First-principles data

crystal, system, method, remark, result
AlCl3 adsorbed on amorphous HfO2 with 6.7 OH per nm², "coverage 0.84 per nm², intact", r2SCAN+rVV10, "not checked against measurements; one small patch, and a learned potential made the glass; a bond of the surface opens", ΔE_ads relative to ½ Al2Cl6(g) -2.23 eV
"one He atom on free-standing monolayer 1H-WSe2 with two Se vacancies, one in each face and as close as they can be", -, HSE06-D3(BJ) on r2SCAN+rVV10 geometries, r2SCAN+rVV10 missed its lab check on the few such cases measured, energy of physisorption (negative if energetically favourable) -0.028 eV
"free-standing porous graphene (ten atoms of two edge-sharing hexagons removed, all 8 rim atoms singly H-terminated) with one H2O molecule on it", -, RPBE-D3(0) on r2SCAN+rVV10 geometries, r2SCAN+rVV10 missed its lab check on the few such cases measured, energy of physisorption (negative if energetically favourable) -0.330 eV
"AlCl3 adsorbed on W(110), with half a layer of O in threefold hollows (2×1)", "coverage 0.88 per nm², intact", r2SCAN+rVV10 in VASP, "not checked against measurements; at best metastable, as a reacted form is lower in r2SCAN+rVV10", ΔE_ads relative to ½ Al2Cl6(g) -1.24 eV
one H2 molecule on free-standing monolayer h-BN with a triangular nine-atom hole (six B and three N) whose 9 rim atoms each carry one H, -, HSE06-D3(BJ) on r2SCAN+rVV10 geometries, r2SCAN+rVV10 missed its lab check on the few such cases measured, energy of physisorption (negative if energetically favourable) -0.093 eV
H-capped InP(001)-2×2, "reaction As2(g) → As2* (adsorption of a growth species), one H atom per surface dimer, 1.39 nm² supercell", r2SCAN+rVV10, not checked against measurements, adsorption energy E_ad (more negative means stronger binding) -0.95 eV
one Ar atom on free-standing monolayer h-BN with a six-atom hole (one ring) whose 6 rim atoms each carry one H, -, RPBE-D3(0) on r2SCAN+rVV10 geometries, r2SCAN+rVV10 missed its lab check on the few such cases measured, energy of physisorption (negative if energetically favourable) -0.097 eV
"AlMe3 adsorbed on GaN(0001), with three F for every four top Ga atoms", "adsorbed as the whole molecule, 0.95 per square nanometre", ωB97M-V//r2SCAN+rVV10, "not checked against measurements; the slab has an unscreened polarization field; at best metastable, as a reacted form is lower in r2SCAN+rVV10; a bond of the surface opens", E_ads (vs. ½ Al2Me6) -2.92 eV
Me3Al on the unpassivated Pt(111) surface, "adsorbed as the whole molecule, 0.94 per square nanometre", r2SCAN+rVV10, "this method missed its lab check; at best metastable, as a reacted form is lower in r2SCAN+rVV10", E_ads (vs. ½ Al2Me6) -0.13 eV
"AlCl3 on the SrO-terminated, hydroxylated tetragonal SrTiO3(001) surface (3.3 nm⁻² OH bridging two Sr atoms, 3.3 nm⁻² lattice OH)", "adsorbed as the whole molecule, 0.83 per square nanometre", rev-vdW-DF2//r2SCAN+rVV10, "not checked against measurements; the real surface's reconstruction is left out; the surface is metastable, as it has a lower form", ΔE_ads relative to ½ Al2Cl6(g) -3.17 eV
AlMe3 adsorbed on amorphous Si3N4 with 4.3 NH2 and 4.3 NH per nm², "adsorbed as the whole molecule, 0.86 per square nanometre", ωB97M-V//r2SCAN+rVV10, "not checked against measurements; one small patch, and a learned potential made the glass; the surface is metastable, as it has a lower form", E_ads (vs. ½ Al2Me6) -1.17 eV
adsorbed AlCl3 on 4H-SiC(0001):OH with every surface Si site bearing one OH, "adsorbed as the whole molecule, 1.02 per square nanometre", r2SCAN+rVV10, not checked against measurements; an idealized termination, ΔE_ads relative to ½ Al2Cl6(g) -1.05 eV
"AlMe3 adsorbed on Si(100)-(2×1), with one OH and one H on each dimer, and every OH on the same side of the row", "coverage 0.85 per nm², intact", HSE06-D3//r2SCAN+rVV10, "not checked against measurements; at best metastable, as a reacted form is lower in r2SCAN+rVV10", E_ads (vs. ½ Al2Me6) -0.78 eV
"AlMe2Cl adsorbed on zinc-blende ZnS(110), with one H2S for each top Zn, a third of them split into SH and H", "adsorbed as the whole molecule, 0.82 per square nanometre", HSE06-D3//r2SCAN+rVV10, not checked against measurements, adsorption energy relative to ½ [AlMe2Cl]2 -0.73 eV
adsorbed H atom on the Pd(100) surface, "1.6 H/nm², most stable site", BEEF-vdW on rescaled rev-vdW-DF2 geometries, the same calculation in rev-vdW-DF2 missed its lab check on pure metals, adsorption energy per H atom with respect to H2 gas (negative when exothermic) -0.23 eV
"AlMe3 adsorbed on dried amorphous SiO2, with strained, exposed Si and 1.4 free OH per nm²", "coverage 0.69 per nm², intact", rev-vdW-DF2//r2SCAN+rVV10, "the same calculation in r2SCAN+rVV10 missed its lab check; partly dissociated, with a bond stretched by over 18%; one small patch, and a learned potential made the glass; the surface is metastable, as it has a lower form; at best metastable, as a reacted form is lower in r2SCAN+rVV10", E_ads (vs. ½ Al2Me6) -0.90 eV
"AlMe3 adsorbed on hydroxylated α-Al2O3(1-102), with 4.1 terminal OH and 4.1 bridging OH per nm²", "adsorbed as the whole molecule, 0.82 per square nanometre", RPBE-D3//r2SCAN+rVV10, "not checked against measurements; at best metastable, as a reacted form is lower in r2SCAN+rVV10", E_ads (vs. ½ Al2Me6) -1.17 eV
clean (10-10)-oriented InN surface, "reaction GaCH3(g) → GaCH3* (adsorption of a growth species), A = 1.61 nm² per surface cell", rev-vdW-DF2//r2SCAN+rVV10, not checked against measurements, adsorption energy E_ad (more negative means stronger binding) -2.63 eV
adsorbed N atom on the Al(111) surface, "2.0 N/nm², most stable site", RPBE on rescaled rev-vdW-DF2 geometries, the same calculation in rev-vdW-DF2 missed its lab check on pure metals, adsorption energy for NH3(g) + * → N* + 3/2 H2(g) (negative if exothermic) 0.11 eV
"one H2 molecule on free-standing monolayer 1H-MoS2 with two S vacancies, one in each face and as close as they can be", -, HSE06-D3(BJ) on r2SCAN+rVV10 geometries, r2SCAN+rVV10 missed its lab check on the few such cases measured; the molecule can also react with the sheet, energy of physisorption (negative if energetically favourable) -0.107 eV
defect-free freestanding graphene with one Ne atom on it, -, rev-vdW-DF2 on r2SCAN+rVV10 geometries, r2SCAN+rVV10 missed its lab check on the few such cases measured, energy of physisorption (negative if energetically favourable) -0.038 eV
(CH3)2AlCl adsorbed on the Ge(111) surface with each topmost Ge bonded to a single H, "adsorbed as the whole molecule, 0.80 per square nanometre", HSE06-D3//r2SCAN+rVV10, not checked against measurements, adsorption energy relative to ½ [AlMe2Cl]2 0.04 eV
P adatom on the mixed Al/Co-terminated CoAl(110) surface, "1.5 P/nm², most stable site", rev-vdW-DF2, this method missed its lab check on pure metals, adsorption energy for PH3(g) + * → P* + 3/2 H2(g) (negative if exothermic) -1.57 eV
AlCl3 adsorbed on bare Mo(110), "coverage 0.89 per nm², intact", r2SCAN+rVV10, "this method missed its lab check; at best metastable, as a reacted form is lower in r2SCAN+rVV10", ΔE_ads relative to ½ Al2Cl6(g) -2.03 eV